First-principles data

With DFT-PBEsol, we obtain for tetragonal Ge3Si2(001) in I4_1/amd, No. 141 (13.9 Å film, hydrogen-capped) a theoretical smallest direct gap of 0.770 eV. Calculations on the (010) surface plane of monoclinic LaCoN3 (lanthanum cobalt nitride) in C2/m, No. 12 (8.0 Å film) with DFT (r2SCAN) yield a surface energy of 0.84 J/m2. With vdW-DF3-opt1, we obtain for a (100) film of Rh2InSn (about 9 Å thick ({110} on the underlying cubic axes)) a work function of 4.78 eV. With hybrid DFT (HSE06), we obtain for In_Sn in monoclinic Ba2CaSnSe4 (barium calcium tin selenide) in P2/m, No. 10 (1 in 4) (remark: doubtful: a hybrid seldom loses a moment, so this one has probably kept a false state from its start) a theoretical widest gap near the Fermi level of 1.099 eV, a theoretical gap between filled and empty levels of 0.000 eV, a net spin moment of the cell of 0.000 μB and a largest spin moment on one atom of 0.000 μB.